DFT results

HfCo5 (P6/mmm) | DFT-r2SCAN | interband ε2 (3 eV) 16 | interband ε2 (5 eV) 8.0
BaMoF5 (C2/c) | r2SCAN+U | elastic constant (C44) 19.3 GPa | elastic constant (C55) 40.4 GPa | elastic constant (C66) 7.5 GPa | elastic constant (C15) 45.7 GPa | elastic constant (C25) -16.2 GPa | elastic constant (C35) -22.1 GPa
Lu2NCl3 (C2/m) | r2SCAN+rVV10 | distance to the next valence band 0.51 eV
YbF2 (ytterbium(II) fluoride) (P4_2/mnm) | DFT-r2SCAN | field gradient Vzz (F) -2.04 ×10²¹ V/m² | field gradient's asymmetry (F) 0.02